First-principles data

| compound | symmetry | functional | calculated bandgap [eV] | experiment |
|---|---|---|---|---|
| LaScS3 | #62 | HSE06 hybrid DFT | 2.8 | - |
| Sr16Ni15RuO48 | #1 | r2SCAN+U | 1.0 | - |
| scheelite-type BaMoO4 | I41/a | an optimally tuned hybrid with spin-orbit coupling | 6.6 | optical gap 4.5 eV (scheelite, powder, ball-milled 5 h at 500 rpm, crystallite size 24 nm, UV-Vis absorption) |
| CaMg2Sb2 | P-3m1 | HSE06 hybrid DFT | 1.3 | - |
| Mg4(CN2)N2 | Pnma | evGW0 | 4.1 | - |
| In12V(PF6)11F6 | #164 | r2SCAN meta-GGA | 1.3 | - |
| Ag2ZnSnS4 | #82 | HSE06 hybrid DFT | 1.6 | - |
| LuGa15As12P4 | #160 | r2SCANh | 1.8 | - |